First-principles data

LAK on r2SCAN geometries predicts that an O atom (bonded to 2 Ga and 1 Zn; 3.29 Å from the defect) at an O vacancy holding one H (charge +1; as H on metal; the missing O was bonded to 3 In and 1 Ga; nearest metals In at 2.3 Å, In at 2.4 Å, Ga at 2.4 Å, In at 2.5 Å and Ga at 2.8 Å) in amorphous In-Ga-Zn-O (In:Ga:Zn = 2:3:1) (remark: such values missed their lab check; a learned potential made the glass) has a NQCC C_Q for ¹⁷O of 5.24 MHz.
r2SCAN predicts that an O atom (neighbours Zn at 1.97 Å (which has 4 O), Zn at 2.08 Å (5 O), In at 2.17 Å (6 O), Zn at 2.37 Å (4 O); 2.57 Å from the defect) at interstitial H (charge -1; as H on metal; nearest metals Zn at 1.6 Å, In at 1.8 Å, Zn at 2.3 Å, Zn at 3.3 Å and In at 3.4 Å) in amorphous In-Zn-O with In:Zn = 1:2 (remark: such values missed their lab check; a learned potential made the glass; usually not the lowest form at this charge) has a NQCC C_Q for ¹⁷O of -3.00 MHz and an asymmetry parameter of the nuclear quadrupole interaction of 0.83.